Simulation summary

C in the core of the Σ13 (320)[001] STGB in FCC Cu (1.45 solute atoms per nm²) was studied in RPBE (remark: the same calculation in r2SCAN missed its lab check), where its lowest segregation energy E_seg,min with respect to the most stable solute site in bulk Cu (negative if bound) equals -0.50 eV.